Task: estimate the PBEsol on HSE06 geometries result for a vacant boron site in h-BN (at the measured lattice, charge -2, spin 1/2, about Cs symmetry, nucleus: N with 3 B at 1.44 to 1.49 Å, 2.47 Å from the atom with the most spin, mean of 2 alike).
Answer: ¹⁴N isotropic hyperfine coupling constant 8.65 MHz, dipolar hyperfine coupling T of ¹⁴N (A∥ = A$_{iso}$ + 2T) 1.40 MHz, quadrupolar coupling constant C$_{Q}$ for nitrogen-14 0.05 MHz and spin density integrated over the atom's Voronoi cell 0.023 electrons

Task: estimate the r2SCAN on HSE06 geometries result for a boron-on-silicon substitution in beta-N$_{4}$Si$_{3}$ (charge 0, spin 1/2, about Cs symmetry, nucleus: N with 1 B at 1.58 Å and 2 Si at 1.73 Å, 2.64 Å from the atom with the most spin, mean of 2 alike) (remark: in a test radical the isotropic part was over 25% off the all-electron value).
Answer: ¹⁴N isotropic hyperfine coupling constant 2.34 MHz and dipolar hyperfine coupling T of ¹⁴N (A∥ = A$_{iso}$ + 2T) 1.50 MHz

Q: What does r2SCAN on HSE06 geometries give for a chromium-on-gallium substitution in wurtzite GaN [P6$_{3}$mc, No. 186] (charge 0, spin 3/2, about C1 symmetry, nucleus: N with 3 Ga at 1.95 Å and 1 Cr at 1.96 Å, 1.96 Å from the atom with the most spin) (remark: in a test radical the isotropic part was over 25% off the all-electron value)?
A: The ¹⁴N isotropic hyperfine coupling constant is -2.53 MHz and the dipolar hyperfine coupling T of ¹⁴N (A∥ = A$_{iso}$ + 2T) is -0.70 MHz.

Task: estimate the r2SCAN on HSE06 geometries result for a nitrogen-on-oxygen substitution in bixbyite In$_{2}$O$_{3}$ [Ia-3, No. 206] (charge 0, spin 1/2, about C1 symmetry, nucleus: N with 4 In at 2.13 to 2.48 Å, part of the defect and with the most spin) (remark: in a test radical the isotropic part was over 25% off the all-electron value).
Answer: ¹⁴N isotropic hyperfine coupling constant 49.4 MHz and dipolar hyperfine coupling T of ¹⁴N (A∥ = A$_{iso}$ + 2T) 36.1 MHz

Q: What does PBEsol on HSE06 geometries give for an arsenic-on-nitrogen substitution in wurtzite AlN (charge +1, spin 1/2, about C3v symmetry, nucleus: N with 4 Al at 1.85 to 1.90 Å, 3.1 Å from the atom with the most spin, mean of 3 alike)?
A: The ¹⁴N isotropic hyperfine coupling constant is 6.41 MHz, the dipolar hyperfine coupling T of ¹⁴N (A∥ = A$_{iso}$ + 2T) is 3.66 MHz, the quadrupolar coupling constant C$_{Q}$ for nitrogen-14 is 0.25 MHz and the spin density integrated over the atom's Voronoi cell is 0.072 electrons.

Q: What does PBEsol on HSE06 geometries give for a germanium-on-silicon substitution in orthorhombic N$_{2}$OSi$_{2}$ [Cmc2$_{1}$, No. 36] (charge -1, spin 1/2, about C1 symmetry, nucleus: N with 2 Si at 1.69 to 1.70 Å and 1 Ge at 1.89 Å, 1.89 Å from the atom with the most spin) (remark: this charge is never the stable one)?
A: The ¹⁴N isotropic hyperfine coupling constant is 27.5 MHz, the dipolar hyperfine coupling T of ¹⁴N (A∥ = A$_{iso}$ + 2T) is 2.09 MHz, the quadrupolar coupling constant C$_{Q}$ for nitrogen-14 is -2.25 MHz and the spin density integrated over the atom's Voronoi cell is 0.050 electrons.